Simulation summary

Task: estimate the DFT-PBEsol result for an isolated Rh adatom on Rh(111) with 0.25 ML of Al substituted into the surface layer (remark: the same calculation in r2SCAN+rVV10 missed its lab check on metal adatoms; the added element's arrangement is assumed).
Answer: ΔE_ads from the free atom (negative = exothermic) -5.185 eV

Task: estimate the r2SCAN+rVV10 result for a single Cu adatom supported on a MoS2 monolayer sheet (remark: this method missed its lab check on metal adatoms).
Answer: ΔE_ads from the free atom (negative = exothermic) -1.780 eV

Task: estimate the r2SCAN+rVV10 result for an isolated Cu adatom on Cu(111) with 0.25 ML of Ag substituted into the surface layer (remark: this method missed its lab check on metal adatoms; the added element's arrangement is assumed).
Answer: ΔE_ads from the free atom (negative = exothermic) -3.348 eV

Task: estimate the RPBE result for a single Ru adatom on W(110) with Zr in a quarter of its top layer (remark: the same calculation in r2SCAN+rVV10 missed its lab check on metal adatoms; the added element's arrangement is assumed).
Answer: ΔE_ads from the free atom (negative = exothermic) -6.234 eV